Simulation summary

* Hf7Ta (space group Im-3m): LDA (VWN) (remark: doubtful: it includes the strain energy of another functional's geometry) enthalpy of mixing ΔH_mix with respect to pure Im-3m tantalum and Im-3m hafnium 29.14 meV per atom